Sc4Se3S [R-3m] (spin-orbit: if heavy) was studied in r2SCAN, where its r2SCAN logarithmically averaged phonon energy ħω_log, with the spin-orbit coupling correction if any equals 15.3 meV, its London magnetic penetration depth of the defect-free crystal (r2SCAN plus any SOC correction) equals 67 nm, its r2SCAN superconducting coherence length in the clean limit, including any spin-orbit correction equals 133 nm, its r2SCAN pairing gap variation over the Fermi surface, with spin-orbit correction if any equals 59 % and its λ⟨ω²⟩ (r2SCAN, with any SOC correction) equals 203 meV².
Within r²SCAN's bands fitted to HSE06's (with spin-orbit coupling), CsInSb2As2 [C2, #5] (temperature: 600, bands: hse06, carriers: electrons, doping: 19) is found to have a band-gap energy of the bands employed, from HSE06 with spin-orbit coupling (SOC) of 1.54 eV.